First-principles data

elementary step SiH₂Cl₂* → SiH₂Cl* + Cl* on the F-precovered (5.1 per nm²) Si-terminated IrSi(011) surface, axes b < a < c, A = 1.57 nm² / rev-vdW-DF2 (remark: this method missed its lab check on clean surfaces' barriers; only an estimate, as no saddle converged; the clean surface's value is doubtful; it binds differently on the clean surface) / ΔETS relative to the clean surface (gas-phase reference for both) 0.53 eV
Sn on Ga's site near the interface of amorphous SiO2 on amorphous InGaZnO4 (model 2), 2.5 Å into the amorphous InGaZnO4 from interface 1, at a site bonded to 4 O / r2SCAN (remark: one site in one model; shallow levels aren't counted; includes a wider rearrangement of the stack) / stable charge state across the a-InGaZnO₄ band gap 1 e
amorphous oxide with a metal composition of In:Ga:Zn = 5:1:6, O atom (bonded to 1 In and 3 Zn at 1.89 to 2.12 Å), pristine, quenched model 7 / r2SCAN with semicore states (remark: such values missed their lab check; a learned potential made the glass) / C_Q(¹⁷O) 3.16 MHz
2H-phase WSe₂ (P63/mmc) with 2.08% Br-for-Se substitution (dopant concentration 6.7×10²⁰ cm⁻³), bulk layered compound, periodic impurities in the neutral charge state, lattice vectors from r2SCAN+rVV10 before doping, SOC off / LAK on r2SCAN+rVV10 geometries (remark: not checked against measurements) / electron–dopant coupling strength (RMS matrix element × cell volume, Δk = 0.64 Å⁻¹, 0.01 eV from the CB edge) 47 eV Å³
individual Pb atom on the (100) surface of W / RPBE (remark: the same calculation in r2SCAN+rVV10 missed its lab check on metal adatoms) / Ead, free-atom reference (negative for exothermic adsorption) -3.888 eV
protolytic elimination of H₂ from GeH₄ + H₂O₂ to form GeH₃OOH in the gas phase / transition-state theory with Eckart tunneling on CCSD(T)//ωB97X-D3(BJ) (remark: the same calculation in ωB97M-V missed its lab check on rates; its basis overbinds saddles with such heavy atoms, so the barrier is probably too low) / log10 k_HPL at 100 °C (k in cm³/molecule/s) -38.6 / log10 k_HPL at 200 °C (k in cm³/molecule/s) -33.1 / log10 k_HPL at 300 °C (k in cm³/molecule/s) -29.5 / log10 k_HPL at 400 °C (k in cm³/molecule/s) -26.9
amorphous HfO₂ on an amorphous SiO₂ substrate, O atom (bonded to 3 Hf at 2.06 to 2.22 Å; 2.2 Å from the defect's centre; 2.2 Å into the amorphous HfO2 from the interface) at an O vacancy with added H (charge +1; 1.2 Å into the amorphous HfO2 from the interface) in a stack / PBEsol ΔSCF on HSE06 geometries (remark: atoms' shifts narrowly missed their lab check; one small model of the interface) / O 1s XPS peak shift toward higher binding energy from the average position inside the amorphous HfO₂ before the defect is introduced 0.42 eV / O 1s initial-state shift with respect to the average binding energy in the interior of the amorphous HfO₂ without the defect 0.50 eV / final-state relaxation component of the oxygen 1s photoemission shift from the average line inside the amorphous HfO₂ before the defect is introduced -0.08 eV
Ni₃Si (Pm3̄m), (V_Ni–Nᵢ) defect complex / RPBE (remark: not checked against measurements) / formation energy relative to the most stable N site in the extreme Ni-rich limit, where a native defect has zero formation energy 0.77 eV / formation energy relative to the most stable N site in the extreme Si-rich limit, where a native defect has zero formation energy 0.23 eV / formation energy relative to the most stable N site, at the midpoint of the chemical potential range 0.50 eV
TaF₅ on Al-terminated Al₃Ta(110) with 17.2 preadsorbed Al atoms per nm², A = 1.4 nm² / rev-vdW-DF2 (remark: this method missed its lab check on clean surfaces) / E_ads (negative if bound) -0.87 eV / adsorption energy penalty vs. the clean surface (positive = weaker binding) 1.34 eV
α-quartz SiO₂(0001) surface at a geminal hydroxyl coverage of 9.7 nm⁻², C atom (in C12H33N4Zr; bonded to 3 H and N; one of 4 alike) of reacted Zr(NEtMe)4 (turned into C12H33N4Zr (with H from the slab, on O)), surface coverage 0.70 nm⁻² / r2SCAN ΔSCF on r2SCAN+rVV10 geometries (remark: not checked against measurements; other products may be lower) / shift in C 1s binding energy from C bonded to 3 H and N in gas-phase Zr(NEtMe)4 (mean over 4 atoms) -0.10 eV / initial-state part of the C 1s shift (relative to C bonded to 3 H and N in gaseous Zr(NEtMe)4, a mean over 4 such atoms) 0.48 eV / final-state (screening) part of the C 1s shift (relative to C bonded to 3 H and N in gaseous Zr(NEtMe)4, a mean over 4 such atoms) -0.58 eV
(111) face of bare platinum, ordered monolayer of the phosphonic acid C11H25O4P (R-PO(OH)2 → RPO3H* + ½ H2, R = 11-hydroxyundecyl), Γ = 5 molecules nm⁻², 1/cell / r2SCAN+rVV10 on rev-vdW-DF2 geometries (remark: not checked against measurements) / bare-substrate work function 5.84 eV
gaseous AlMe2(NMe3), name: dimethyl(trimethylamine)aluminium / G0W0@ωB97X-D3(BJ)//ωB97X-D3(BJ) (remark: not checked against measurements) / ionization energy of occupied level 1, counted from the highest, degenerate levels grouped 5.9 eV / ionization energy of occupied level 2, counted from the highest, degenerate levels grouped 9.1 eV / ionization energy of occupied level 3, counted from the highest, degenerate levels grouped 9.3 eV / ionization energy of occupied level 4, counted from the highest, degenerate levels grouped 10.3 eV / ionization energy of occupied level 5, counted from the highest, degenerate levels grouped 10.5 eV / ionization energy of occupied level 6, counted from the highest, degenerate levels grouped 12.3 eV
Nd-doped polar orthorhombic HfO₂ (Pca2₁) with Nd on 6.25% of cation sites and charge-compensating vacancies on 1.56% of O sites, 0% biaxially strained (111) film, disorder represented by a single Hf₃₀Nd₂O₆₃ SQS, concerted polarization flip via Pbcm as the oxygens pass between cations from one side of their plane to the other / HSE06 on r2SCAN+rVV10 geometries (remark: not checked against measurements) / ferroelectric switching energy barrier 180.1 meV per formula unit
p(2×2)-reconstructed clean Ge(100) with buckled dimers, one impact of a neutral 25 eV Ar atom, normal incidence, impact parameter 0.78 Å to Ge (3.0 Å below the top) and 1.28 Å to another Ge (4.4 Å below the top), slab at 0 K / r2SCAN+rVV10 on r2SCAN geometries (remark: not checked against measurements; not converged with the k-mesh; one trajectory, not a mean) / post-impact energy of the relaxed slab and all species leaving it, kinetic energy excluded, with respect to the original slab and the isolated projectile 2.23 eV
reaction Mo(PhEt)2* → Mo(PhEt)* + PhEt* on Mo(321), PhEt: ethylbenzene / harmonic transition-state theory on rev-vdW-DF2 (remark: this method missed its lab check on barriers; an adsorbate's ring lies on the surface, and has nearly left its metal; the barrier may be too low, as DFT didn't follow the whole path) / log10 of the forward rate constant in s⁻¹ at 200 °C 9.3 / log10 of the forward rate constant in s⁻¹ at 300 °C 10.0 / log10 of the forward rate constant in s⁻¹ at 400 °C 10.4 / log10 of the backward rate constant in site⁻¹ s⁻¹ at 300 °C and unit coverages 6.1
tmm adsorbed on Al/Ru-terminated RuAl(110), tmm: trimethylenemethane / optB88-vdW//rev-vdW-DF2 (remark: the same calculation in rev-vdW-DF2 missed its lab check) / reaction energy of formation from gaseous CH₄ and gaseous H₂ 2.81 eV
O(ads) on the Si-terminated (101̄2) face of TaSi₂, least tightly bound of 10 adsorbed O per cell (9.8 per nm²), on its energetically most favorable site, with the others kept on the surface / rev-vdW-DF2 (remark: metastable, as a structure with one of the layer's atoms under the surface lies lower) / maximum host-atom displacement induced by all O atoms in the cell 1.07 Å / energy needed to deform the host lattice to accommodate all O atoms in the cell 5.43 eV
ZnSe (F-43m) with Na on 6.25% of the Zn sites (1.4×10²¹ cm⁻³), periodic array of neutral dopants, at the undoped r2SCAN lattice, no spin-orbit coupling / r2SCAN (remark: the same calculation in HSE06 missed its lab check) / calculated change in the gap between the host-like VBM and CBM on doping 0.112 eV
W in place of one Si atom 2.6 Å below the Si/Ti-terminated Ti5Si3(0001) surface / RPBE on rescaled rev-vdW-DF2 geometries (remark: the same calculation in rev-vdW-DF2 missed its lab check on pure metals; reference state: run without spin, though it may be magnetic) / segregation energy relative to the equivalent site 5.1 Å below the surface (negative if this site is favored) -0.34 eV
AlH(CH₃)I on Al/Cu-terminated η2-CuAl(001) (axis setting b < c < a) / r2SCAN+rVV10//rev-vdW-DF2 (remark: the same calculation in rev-vdW-DF2 missed its lab check) / E_ads (negative if bound) -2.35 eV / formation energy taking Al(s), CH₄(g), HI(g) and H₂(g) as the reference states -2.18 eV
a-HfO₂ with 6.7 surface OH sites per nm², gain peak (mostly the O-H stretch of OH bonded to Hf and Mo) in the infrared difference spectrum (after less before, reacting groups only, field normal to the surface, 20 cm-1 line width) of the step O-H* + MoO2Cl2 → O-MoO2Cl* + HCl, simulation cell of 1.2 nm² / r2SCAN+rVV10 (remark: such values missed their lab check in r2SCAN+rVV10; one small patch, and a learned potential made the glass; the product may have lower forms) / harmonic frequency 3718 cm⁻¹
A-La₂O₃, (Hᵢ–Ge_La) defect complex, charge +2, C1 symmetry, local vibrational mode: the highest of 3 found about its light atoms, mainly a stretch of O-H / HSE06 at r2SCAN's lattice (remark: rough, as the stretch pulls hard on its neighbours) / harmonic vibrational frequency 3575 cm⁻¹
3-atom Nb cluster on bare β-Mo₂N(001), best structure from the search, no reaction with the substrate / PBEsol (remark: the same calculation in r2SCAN+rVV10 missed its lab check; rests on an intact structure that is metastable against reacting with the surface; the program warned about an electronic state) / cohesive energy per atom of the adsorbed cluster, including its bonding to the surface, vs. free atoms (positive = bound) 6.53 eV
reaction 4/3 Al(CH3CH(CH2)CH3)3(g) + 1/2 [RhCl(CO)2]2(g) → RhAl(s) + 1/3 AlCl3(g) + 4 CH3C(CH2)CH3(g) + 2 CO(g) + 2 H2(g) / r2SCAN+rVV10//rev-vdW-DF2 (remark: this method missed its lab check, putting depositions too far uphill) / reaction energy (electronic) 1.57 eV / reaction free energy at 200 °C with each gas at 1 bar -3.59 eV / reaction free energy at 300 °C with each gas at 1 bar -4.51 eV / reaction free energy at 400 °C with each gas at 1 bar -5.44 eV
Mo(C₆H₆)₂ adspecies on the Si termination of Mo₅Si₃(110) / optB88-vdW//rev-vdW-DF2 (remark: the same calculation in rev-vdW-DF2 missed its lab check) / E_ads (negative if bound) -1.20 eV / formation energy referenced to solid Mo and gas-phase CH₄ and H₂ 12.93 eV
ZrSi₂ (Cmcm), Au diffusing by the vacancy mechanism, on Zr's site, paired with a Zr vacancy, axes c < a < b, rich limits from the pure elements or spontaneous vacancy formation, competing phases ignored / PBEsol on r2SCAN geometries (remark: the same calculation in r2SCAN missed its lab check; diffusion in real samples may be far faster) / activation energy for diffusion including vacancy formation in the zirconium-rich limit 7.17 eV / activation energy for diffusion including vacancy formation in the silicon-rich limit 4.89 eV
a-GaZnO (Ga:Zn = 1:1), O atom (bonded to 2 Ga and 2 Zn; to 1 Ga and 2 Zn without the defect; 3.10 Å from the defect) at interstitial H (charge -1; as H on metal; nearest metals Zn at 1.7 Å, Zn at 1.7 Å, Ga at 3.1 Å, Ga at 3.2 Å and Ga at 3.4 Å) / LAK on r2SCAN geometries (remark: such values missed their lab check; a learned potential made the glass; usually not the lowest form at this charge) / C_Q(¹⁷O) -2.70 MHz
β-Si₃N₄, (V_N–Hf_Si) defect complex, N site type: 3 × Si at mean 1.74 Å, spin polarization 0 μB at q = -1 and 1 μB at q = -2, metastable minimum used for q = -1 / r2SCAN (remark: such barriers missed their lab check, and real ones can be far lower) / height of the crossing point above the initial-state minimum in the configuration coordinate diagram, electron capture at q = -1 0.08 eV / activation barrier for capture of an electron at charge -1, Marcus model 0.07 eV
a-InZnO (In:Zn = 1:3), hydroxyl's O at interstitial H (charge -1; with two electrons trapped on metals) / LAK ΔSCF on r2SCAN geometries (remark: a learned potential made the glass; most sites may ionize in a larger cell; most sites include a lasting rearrangement of the glass; most sites are probably less stable than at charge +1) / O 1s ΔBE spread (1σ over 29 sites) 0.45 eV
amorphous GeS2, reaction Ge-S + H2S → Ge-SH + H-S of one molecule with one Ge-S bond, at one 2.21 Å bond picked as typical, with the attacked Ge bonded to 4 S, and the leaving S to 2 Ge at an angle of 98° to the bond / PBE0-D3(BJ) on r2SCAN+rVV10 geometries (remark: barely checked against measurements; a learned potential made the glass; probably about 0.2 eV too low, to judge by coupled cluster on molecules) / barrier height ΔE‡ relative to the infinitely separated molecule and glass 1.37 eV / reaction barrier measured from the molecule's most stable state beside the bond 1.18 eV
InGaZnO₄ in a low-density amorphous state at 5.53 g/cm³, O atom (neighbours Ga at 1.83 Å (which has 4 O), In at 2.09 Å (5 O), In at 2.19 Å (5 O)), undefected host, quenched structure no. 5, broadening width 1 eV, energies corrected to reproduce the experimental peak in ZnO / r2SCAN with a full core hole (remark: such values missed their lab check; a learned potential made the glass) / O K-edge absorption onset at a cross section of 0.25 Mb 531.74 eV / O K-edge absorption centroid position in the 528–548 eV window 538.46 eV / 1st peak energy in O K-XANES (of 3 peaks) 533.4 eV / O K-edge NEXAFS peak energy (2nd peak out of 3) 537.2 eV / O K-edge XAS peak energy E_peak (3rd of 3) 545.3 eV
amorphous oxide with a metal composition of In:Ga:Zn = 1:3:2, O atom (bonded to 1 In, 1 Ga and 2 Zn; 3.91 Å from the defect) at interstitial H (charge -1; as H on metal; nearest metals Zn at 1.8 Å, In at 2.0 Å, Zn at 2.6 Å, Ga at 2.8 Å and Ga at 2.9 Å) / r2SCAN (remark: such values missed their lab check; a learned potential made the glass; usually not the lowest form at this charge) / C_Q(¹⁷O) -3.12 MHz / asymmetry parameter η of the electric field gradient tensor 0.86